compound & symmetry & system & functional & remark & result \\
\hline
K$_{2}$Li$_{2}$SeTe & P4mm & +1.2% axial strain in the [110] direction & PET-OMat-S (machine-learned potential) & without LO-TO splitting & highest zone-center phonon 334 cm-1 \\
Ag$_{3}$Al$_{2}$GaSe$_{6}$ & P31m & - & DFT-HSE06 & - & volume 21.6 Å³/atom \\